When K3NbSe4 (space group P-421c) is calculated with DFT (PBE), the volume per atom is 34.1 Å3/atom.
When ReCoSi (rhenium cobalt silicide) (space group Ama2, orthorhombic) is calculated with r2SCAN meta-GGA, the modulus of rigidity (G) is 153 GPa and the modulus of elasticity is 394 GPa.
We ran r2SCAN+rVV10 on β-CrPO$_4$ (space group Cmcm, orthorhombic) and found that its mass density is 4.00 g/cm³ and its cohesive energy (E$_{coh}$) is 5.59 eV atom⁻¹.
We ran r2SCAN+U on K$_2$Ni$_3$F$_{12}$ (potassium nickel fluoride) (space group R-3m, rhombohedral) (remark: the magnetic order is undecided) and found that its largest local moment is 1.69 μB, its saturation magnetic polarisation J$_s$ is 0.10 T and its energy change from FM to the most stable non-FM ordering is 0.0 meV per magnetic atom.